Computed values

MgHfO3 in R-3, (10-11) surface, 8.7 Å film by WC -> E_vac − E_CBM 2.5 eV
tetragonal V2Pt9Zn in No. 123, neutral Vac_Pt center (site 3 of 4), 48-atom supercell, elemental reference states by r2SCAN meta-GGA -> energy of formation 1.7 eV
D0c Pt3Al, Ni_Al center, 12.5% Ni doping by r2SCAN meta-GGA -> electronic density of states near the Fermi level (within about 0.4 eV) 0.770 states/eV per atom
wurtzite MgSe in No. 186, C_Se center, substitution level 1/24 by DFT-LDA -> total spin magnetic moment of the cell 1.997 μ_B
(110)-oriented cubic Nb3Rh surface in No. 225, film thickness 9.0 Å by DFT-LDA -> work function 4.8 eV
tetragonal MgCo2P2 in No. 139, In_Mg center, substitution level 1/5 by DFT (PBEsol) -> electronic density of states near the Fermi level (within about 0.4 eV) 0.593 states/eV per atom
monoclinic V3WCr in No. 12 by HSE06 hybrid DFT -> electronic density of states near the Fermi level (within about 0.2 eV) 0.827 states/eV per atom
(110)-oriented tetragonal Ir3Ni surface in No. 123, film thickness 7.6 Å by DFT (PBEsol) -> work function 5.5 eV
(110)-oriented tetragonal Ti2Ta2NbRu5 surface in No. 123, film thickness 8.6 Å by r2SCAN meta-GGA -> mean nearest-neighbor separation 2.599 Å, height difference between the highest and lowest nuclei in the film 6.711 Å, smallest interatomic separation 2.505 Å
La8Zn in I4/mmm by r2SCAN meta-GGA -> length of lattice vector a 10.95 Å, length of lattice vector c 5.068 Å, mass per unit volume 6.430 g/cc, mean nearest-neighbor separation 3.440 Å, smallest interatomic separation 3.395 Å
monoclinic Sr2Au3Ag in No. 8 by DFT (PBEsol) -> Debye characteristic temperature from elastic data 170.2 K
(100)-oriented tetragonal Zr2PdGe2 surface in No. 127, film thickness 13.2 Å by HSE06 hybrid DFT (remark: doubtful: it includes the strain energy of another functional's geometry) -> surface energy per unit area 1.9 J/m^2
monoclinic GaAl2PSb2 in No. 8, neutral Sb_P center, periodic cell with 30 atoms by DFT-LDA (remark: doubtful: the k-points may have missed a band edge, or a crossing of bands) -> calculated maximum bandgap in the neighbourhood of the Fermi energy 0.652 eV, calculated HOMO-LUMO gap 0.652 eV
trigonal HgBiAs in No. 156 by r2SCAN meta-GGA -> length of lattice vector a 4.139 Å, length of lattice vector c 5.919 Å
(001)-oriented LiTiSi2O6 clinopyroxene surface in No. 15, film thickness 9.9 Å by DFT (PBEsol) -> E_vac − E_CBM 4.8 eV
rhombohedral Zn3CdSTe3 in No. 160 by PET-OMat-S (machine-learned potential) -> volume 29 Å³ per atom